Computed values

crystal; symmetry; system; method; remark; result
rhombohedral GeSi₆C₃; R3m, #160; at 4.5 GPa; r²SCAN+rVV10; -; relative change in volume ΔV/V_0 -7.897 %
Mo6NiGa; Pm-3; -; PBEsol+DMFT; -; "largest screened d-shell local moment in the paramagnetic phase 0.101 μB; largest equal-time local magnetic moment of any d shell 1.762 μB; effective mass enhancement 1.179"
trigonal diiron silicide; P-3m1, #164; (0001) in-plane biaxial strain of -1%; MS1; doubtful; "electronic density of states near the Fermi level (within about 0.2 eV) 0.252 states/eV per atom; spin polarisation in the vicinity of the Fermi level 97.43 %; maximum spin magnetic moment on a single atom 2.669 μB"
IrCo3Ni; Imm2; -; r²SCAN+SOC; -; "electronic density of states near the Fermi level (within about 0.4 eV) 1.044 states/eV per atom; maximum spin magnetic moment on a single atom 1.938 μB; largest magnitude of the atomic orbital moment μ_L 0.098 μB"
cubic KRuO₃; Pm-3m, #221; -; r2SCAN; -; ΔH_f -1.35 eV atom⁻¹
wurtzite CdTe; P63mc; +1.2% shear strain between [11-20] and [1-100]; vdW-DF3-opt2; -; "strain energy E_s 0.186 meV atom⁻¹; stress in shear 0.140 GPa"
hexagonal Mo₄GaPbC₂; P-6m2, #187; -; PET-MAD-S 1.6 (machine-learned potential); -; ΔH_f 0.02 eV atom⁻¹
monoclinic CuSnO₂; C2/m, #12; -; r²SCAN+D3(BJ); -; "lattice parameter a 10.66 angstrom; lattice parameter b 5.319 angstrom; unit-cell parameter c 5.403 angstrom; ρ 5.390 g/cm³; average nearest-neighbor distance 2.004 angstrom; β (conventional cell) 120.5 deg"